Computed values

compound	system	theory	remark	result
atomic F adsorbed on Si-terminated tetragonal WSi2(112) precovered with 12.1 F per nm²	1.24 nm² cell	rev-vdW-DF2	the surface itself rearranges; the layer has a lower arrangement that the search missed; the search may have missed a lower arrangement of the layer; may include a further rebuilding of the surface	closest F(ads)–Si(surf) contact 1.60 Å
PtF6 adsorbed on Si-terminated PtSi(011) (axes b < a < c) with 5.7 Cl per nm² adsorbed beforehand	1.58 nm² cell	rev-vdW-DF2	the surface itself rearranges; the layer rearranges into a higher form than its reference, and a lower one may exist; an adsorbed state may be short-lived	closest F(ads)–Si(surf) contact 1.68 Å; longest Pt-F bond length in the adsorbate 2.16 Å